Computed values

Crystal	System	Method	Remark	Molecular ΔE_ads (negative for binding) [eV]
a-HfO2 (6.7 OH/nm²) after the reaction O-H* + Mo(NtBu)2(NMe2)2 → O-Mo(NtBu)2(NMe2)* + HNMe2	H2 adsorbed, A = 2.39 nm² per cell	ωB97M-V//r2SCAN+rVV10	not checked against measurements; one patch of a glass that a learned potential made; the reference surface relaxed to a lower form	-0.09